Simulation summary

UIr2 (Fd-3m) was studied in DFT-r2SCAN, where its density of states within about 0.2 eV of the Fermi energy equals 1.303 states/eV per atom, its spin polarisation in the vicinity of the Fermi level equals 27.73 % and its maximum site-projected spin moment equals 2.171 μB. Within DFT (LDA), AgCu3S2 (silver copper sulfide) (R-3m, no. 166) is found to have a density of states within about 0.2 eV of the Fermi energy of 0.092 states/eV per atom. Within DFT-r2SCAN, bcc elemental tantalum ((111) in-plane biaxial strain of +0.5%) is found to have a density of states within about 0.2 eV of the Fermi energy of 1.288 states/eV per atom, an average electron speed at the Fermi level of 6.084 10⁵ m/s, an energy relative to the unstrained structure of 0.804 meV per atom and an average in-plane stress (tensile positive) of 1.339 GPa. Within DFT-r2SCAN, Hf3Si (hafnium silicide) (Pmmn, no. 59) is found to have a density of states within about 0.2 eV of the Fermi energy of 0.507 states/eV per atom. Within DFT-PBEsol, MnFe2PdCo2 (P4mm) (remark: doubtful: it relaxed to a cell whose proportions differ from the given one's by over 8%) is found to have a density of states within about 0.2 eV of the Fermi energy of 0.641 states/eV per atom, a spin polarisation in the vicinity of the Fermi level of -26.04 %, an isotropic shear modulus μ (Hill approximation) of 84.75 GPa, a Hill-averaged Young's modulus of 222.0 GPa, an elastic stiffness c11 of 293.7 GPa and an elastic stiffness c12 of 105.3 GPa. Ge2CdBi2 (I4/mmm, no. 139) was studied in DFT-r2SCAN, where its density of states within about 0.2 eV of the Fermi energy equals 0.428 states/eV per atom. Within DFT-PBEsol, Ir4CuAl3 (Pmmm) is found to have a density of states within about 0.2 eV of the Fermi energy of 0.381 states/eV per atom, an isotropic shear modulus μ (Hill approximation) of 116.3 GPa, a Hill-averaged Young's modulus of 302.3 GPa, a ν (Hill average) of 0.299, a vL (polycrystal) of 5.315 km s⁻¹ and a polycrystalline transverse sound velocity of 2.843 km s⁻¹. Zr6AlSnC2 (Fm-3m) (on the lattice of Ti6AlSnC2) was studied in SOGGA, where its density of states within about 0.2 eV of the Fermi energy equals 0.353 states/eV per atom. B2 ScAg was studied in DFT-r2SCAN, where its density of states within about 0.2 eV of the Fermi energy equals 0.710 states/eV per atom and its average electron speed at the Fermi level equals 5.266 10⁵ m/s. the Au-Cu-In compound Au2CuIn (I4/mmm, no. 139) was studied in DFT-r2SCAN, where its density of states within about 0.2 eV of the Fermi energy equals 0.267 states/eV per atom, its average electron speed at the Fermi level equals 13.77 10⁵ m/s and its structural energy difference relative to the Pmmn form equals 15.76 meV per atom. the W-Pt-Co compound WPt2Co (Cmcm, no. 63) (under 6 GPa pressure) was studied in r2SCAN+rVV10, where its density of states within about 0.2 eV of the Fermi energy equals 0.837 states/eV per atom, its spin polarisation in the vicinity of the Fermi level equals -9.64 % and its maximum site-projected spin moment equals 1.732 μB. ZrMnGaC (zirconium manganese gallium carbide) (P-6m2, no. 187) was studied in TM, where its density of states within about 0.2 eV of the Fermi energy equals 0.512 states/eV per atom, its spin polarisation in the vicinity of the Fermi level equals -24.73 % and its maximum site-projected spin moment equals 1.582 μB. MgCo2Cd (P4/mmm) was studied in mBEEF (remark: not the ground state), where its density of states within about 0.2 eV of the Fermi energy equals 0.453 states/eV per atom, its average electron speed at the Fermi level equals 5.118 10⁵ m/s, its spin polarisation in the vicinity of the Fermi level equals -27.75 % and its maximum site-projected spin moment equals 1.731 μB. ordered LaMg3Si0.5Ge0.5 (Amm2, no. 38) was studied in DFT-r2SCAN, where its density of states within about 0.2 eV of the Fermi energy equals 0.431 states/eV per atom. Within DFT-r2SCAN, the Co-Ir compound CoIr3 (Pm-3m, no. 221) ((001) in-plane biaxial strain of +1.2%) is found to have a density of states within about 0.2 eV of the Fermi energy of 1.411 states/eV per atom, an average electron speed at the Fermi level of 4.021 10⁵ m/s, an energy relative to the unstrained structure of 6.907 meV per atom and an average in-plane stress (tensile positive) of 6.753 GPa. Within LAK, TaMoC2 (tantalum molybdenum carbide) (P-6m2, no. 187) is found to have a density of states within about 0.2 eV of the Fermi energy of 0.504 states/eV per atom and an average electron speed at the Fermi level of 3.703 10⁵ m/s. Within rVV10, the Hf-Fe-Al compound Hf3Fe4Al (R-3m, no. 166) is found to have a density of states within about 0.2 eV of the Fermi energy of 0.956 states/eV per atom. Within N12, W3Ge (tungsten germanide) (Pm-3n, no. 223) is found to have a density of states within about 0.2 eV of the Fermi energy of 0.475 states/eV per atom, an isotropic shear modulus μ (Hill approximation) of 144.4 GPa, a Hill-averaged Young's modulus of 370.3 GPa, an elastic stiffness c11 of 508.8 GPa, an elastic stiffness c12 of 171.6 GPa and an elastic stiffness c44 of 130.1 GPa. Within r2SCAN+rVV10, Cr2MoVN4 (chromium molybdenum vanadium nitride) (P-6m2, no. 187) ((0001) in-plane biaxial strain of -0.75%) is found to have a density of states within about 0.2 eV of the Fermi energy of 0.453 states/eV per atom, an energy relative to the unstrained structure of 2.170 meV per atom and an average in-plane stress (tensile positive) of -5.639 GPa. Within DFT (LDA), Nb2Ge (niobium germanide) (I4/mcm, no. 140) is found to have a density of states within about 0.2 eV of the Fermi energy of 0.699 states/eV per atom. the Zr-Pd-Au-In compound ZrPdAuIn (F-43m, no. 216) was studied in DFT-HSE06, where its density of states within about 0.2 eV of the Fermi energy equals 0.317 states/eV per atom and its average electron speed at the Fermi level equals 7.870 10⁵ m/s. the Ca-Ir-Sn compound Ca2Ir3Sn (R-3m, no. 166) was studied in vdW-DF-cx, where its density of states within about 0.2 eV of the Fermi energy equals 0.834 states/eV per atom. Within DFT-HSE06, the Mn-Pd-Cu-Ni compound MnPd4Cu3Ni (Fmm2, no. 42) is found to have a density of states within about 0.2 eV of the Fermi energy of 0.243 states/eV per atom, a spin polarisation in the vicinity of the Fermi level of -11.76 % and a maximum site-projected spin moment of 4.227 μB. HfPtTe4 (C2/m) was studied in DFT (LDA), where its density of states within about 0.2 eV of the Fermi energy equals 0.397 states/eV per atom.